DFT results

compound, space group, case, functional, volume per atom [Å3/atom]
Pb3HfNb2O9, "Cmmm, no. 65", under biaxial strain of -0.5% in the (001) plane, r2SCAN, 13.5